Calculated properties

crystal  case  theory  remark  result
glassy InGaZnO₄  metal with a share of the trapped electrons at interstitial H (charge -1; with two electrons trapped on metals)  r2SCAN ΔSCF  not checked against measurements; a learned potential made the glass; some sites may ionize in a larger cell; some sites aren't minima in HSE06; most sites include a lasting rearrangement of the glass; most sites are probably less stable than at charge +1  1-sigma scatter of the In 3d core-electron binding energy shift (ΔCEBE) across 67 sites where the atom concerned is indium 0.27 eV; 1-sigma scatter of the Zn 2p core-electron binding energy shift (ΔCEBE) across 23 sites where the atom concerned is zinc 0.32 eV
glassy In₂O₃  metal with a share of the trapped electrons at interstitial H (charge -1; with two electrons trapped on metals)  r2SCAN ΔSCF  not checked against measurements; a learned potential made the glass; most sites may ionize in a larger cell; some sites aren't minima in HSE06; most sites include a lasting rearrangement of the glass; most sites are probably less stable than at charge +1  1-sigma scatter of the In 3d core-electron binding energy shift (ΔCEBE) across 29 sites where the atom concerned is indium 0.21 eV
In-Ga-Zn oxide (amorphous, 4:2:3 metal atomic ratio)  nearest metal to an H on metal at an O vacancy holding one H (charge -1; with two electrons trapped on metals)  LAK ΔSCF on r2SCAN geometries  not checked against measurements; a learned potential made the glass; most sites may ionize in a larger cell; some sites include a lasting rearrangement of the glass; most sites are probably less stable than at charge +1  1-sigma scatter of the In 3d core-electron binding energy shift (ΔCEBE) across 5 sites where the atom concerned is indium 0.31 eV
amorphous In-Ga-Zn oxide (In:Ga:Zn = 4:1:1)  nearest metal to an H on metal at an O vacancy holding one H (charge -1; with two electrons trapped on metals)  HSE06 ΔSCF on r2SCAN geometries  not checked against measurements; a learned potential made the glass; most sites may ionize in a larger cell; some sites include a lasting rearrangement of the glass; most sites are probably less stable than at charge +1  1-sigma scatter of the In 3d core-electron binding energy shift (ΔCEBE) across 4 sites where the atom concerned is indium 0.22 eV
In-Ga-Zn oxide (amorphous, 5:1:6 metal atomic ratio)  metal atom (of those within 4 Å) whose 1s level changes most at interstitial H (charge +1)  HSE06 ΔSCF on r2SCAN geometries  not checked against measurements; a learned potential made the glass; some sites include a lasting rearrangement of the glass  1-sigma scatter of the In 3d core-electron binding energy shift (ΔCEBE) across 8 sites where the atom concerned is indium 0.34 eV; 1-sigma scatter of the Zn 2p core-electron binding energy shift (ΔCEBE) across 8 sites where the atom concerned is zinc 0.36 eV
In-Ga-Zn oxide (amorphous, 2:1:3 metal atomic ratio)  metal with a share of the trapped electrons at interstitial H (charge -1; with two electrons trapped on metals)  LAK ΔSCF on r2SCAN geometries  not checked against measurements; a learned potential made the glass; some sites may ionize in a larger cell; most sites include a lasting rearrangement of the glass; most sites are probably less stable than at charge +1  1-sigma scatter of the In 3d core-electron binding energy shift (ΔCEBE) across 6 sites where the atom concerned is indium 0.33 eV
amorphous indium-zinc oxide (5:1 In:Zn)  nearest metal to an H on metal at an O vacancy holding one H (charge +1)  LAK ΔSCF on r2SCAN geometries  not checked against measurements; a learned potential made the glass  1-sigma scatter of the In 3d core-electron binding energy shift (ΔCEBE) across 4 sites where the atom concerned is indium 0.34 eV